DFT results

## Cr₃Au₅ (space group No. 65), biaxially strained by -3% in the (001) plane
r²SCAN results
remark: not the ground state
magnetization M: 1.6 μB/atom

## Cu₂MnGa (space group No. 225), AFM ↑↑↓↓
MS-B86bl results
magnetization M: 0.0 μB/atom

## Fe4Co4PtNi (space group Amm2), at 5 GPa
LDA results
magnetization M: 1.6 μB/atom

## CsUZrTe₅ (space group No. 51)
r²SCAN results
remark: doubtful
magnetization M: 0.3 μB/atom